crystal, symmetry, theory, result
C10H7NS, P-1, r2SCAN+rVV10, elastic constant (C24) -1.0 GPa; elastic constant (C25) 2.1 GPa; elastic constant (C26) 1.3 GPa; elastic constant (C34) 6.8 GPa; elastic constant (C35) -2.8 GPa; elastic constant (C36) -3.1 GPa
Pd₆SrSi₄, No. 187, DFT-r2SCAN, elastic constant (C11) 218 GPa; elastic constant (C12) 122 GPa; elastic constant (C13) 128 GPa; elastic constant (C33) 192 GPa; elastic constant (C44) 55.2 GPa
SrCa2Ga2Si2, Immm, DFT-r2SCAN, elastic constant (C44) 36.2 GPa; elastic constant (C55) 42.6 GPa; elastic constant (C66) 41.7 GPa
Al₂InAu₂, No. 194, DFT-r2SCAN, elastic constant (C11) 127 GPa; elastic constant (C12) 99.4 GPa; elastic constant (C13) 76.0 GPa; elastic constant (C33) 163 GPa; elastic constant (C44) 47.1 GPa
Ti₁₁O₁₈, No. 1, r2SCAN+U, elastic constant (C24) 6.1 GPa; elastic constant (C25) -6.0 GPa; elastic constant (C26) 1.1 GPa; elastic constant (C34) -2.3 GPa; elastic constant (C35) -5.1 GPa; elastic constant (C36) 3.3 GPa
Pu₂P₃N₇, No. 18, DFT-r2SCAN, elastic constant (C11) 362 GPa; elastic constant (C12) 132 GPa; elastic constant (C13) 94.3 GPa; elastic constant (C22) 377 GPa; elastic constant (C23) 103 GPa; elastic constant (C33) 305 GPa
VZr₁₁O₂₄, No. 1, r2SCAN+U, elastic constant (C45) 4.9 GPa; elastic constant (C46) 2.0 GPa; elastic constant (C56) -12.4 GPa
LaIr3, R-3m, DFT-r2SCAN, elastic constant (C11) 282 GPa; elastic constant (C12) 171 GPa; elastic constant (C13) 131 GPa; elastic constant (C33) 349 GPa; elastic constant (C44) 39.9 GPa; elastic constant (C14) 31.4 GPa
Zr₃Mn₂Se₈, No. 12, r2SCAN+rVV10, elastic constant (C11) 72.5 GPa; elastic constant (C12) 25.2 GPa; elastic constant (C13) 23.8 GPa; elastic constant (C22) 93.2 GPa; elastic constant (C23) 25.4 GPa; elastic constant (C33) 79.9 GPa
SnScFe₂O₆, No. 1, r2SCAN+U, elastic constant (C24) 4.6 GPa; elastic constant (C25) -1.9 GPa; elastic constant (C26) -3.0 GPa; elastic constant (C34) -1.7 GPa; elastic constant (C35) 5.6 GPa; elastic constant (C36) -0.7 GPa
Au₃BiO₆, No. 12, DFT-r2SCAN, elastic constant (C11) 165 GPa; elastic constant (C12) 90.1 GPa; elastic constant (C13) 97.3 GPa; elastic constant (C22) 244 GPa; elastic constant (C23) 76.3 GPa; elastic constant (C33) 107 GPa
Pt₁₂NbMg₃, No. 123, DFT-r2SCAN, elastic constant (C11) 313 GPa; elastic constant (C12) 173 GPa; elastic constant (C13) 174 GPa; elastic constant (C33) 305 GPa; elastic constant (C44) 117 GPa; elastic constant (C66) 120 GPa